DFT results

[PBE0-D3(BJ)//ωB97X-D3(BJ)] appearance of Br⁺ from gaseous CBrI3 under electron impact (co-products: CI3 + 2 e⁻): thermochemical onset at 0 K = 13.84 eV
[ωB97M-V//ωB97X-D3(BJ)] gas-phase dissociative electron attachment e⁻ + SiMe2(NHtBu) → SiMe(NHtBu) + CH3⁻ (remark: not checked against measurements): thermochemical onset at 0 K = 1.86 eV
[PBE0-D3(BJ)//ωB97X-D3(BJ)] gas-phase dissociative ionization e⁻ + W(O)Me → WO + CH3⁺ + 2 e⁻ (remark: not checked against measurements; a ground state's spin is unsure): thermochemical onset at 0 K = 12.91 eV
[PBE0-D3(BJ)//ωB97X-D3(BJ)] the gas-phase dissociative ionization e⁻ + CHClBrI → CHClBr + I⁺ + 2 e⁻: thermochemical onset at 0 K = 12.19 eV
[r2SCAN-D4//ωB97X-D3(BJ)] the gas-phase dissociative ionization e⁻ + ZrCp(NMe2)3 → ZrCp(NMe2)2 + NMe2⁺ + 2 e⁻ (remark: not checked against measurements; a ground state's spin is unsure; the ion is taken intact, though it has a lower isomer): thermochemical onset at 0 K = 11.94 eV
[CCSD(T)//ωB97X-D3(BJ)] the gas-phase ion-pair formation e⁻ + In(O)Me → InMe⁺ + O⁻ + e⁻ (remark: not checked against measurements): thermochemical onset at 0 K = 9.48 eV
[B2GP-PLYP-D3(BJ)//ωB97X-D3(BJ)] gas-phase dissociative electron attachment e⁻ + AlMe2(nPr) → AlMe(nPr)⁻ + CH3 (remark: not checked against measurements): thermochemical onset at 0 K = 2.57 eV
[PBE0-D3(BJ)//ωB97X-D3(BJ)] gas-phase dissociative electron attachment e⁻ + TaF4(NHMe) → TaF3(NHMe)⁻ + F (remark: not checked against measurements): thermochemical onset at 0 K = 4.88 eV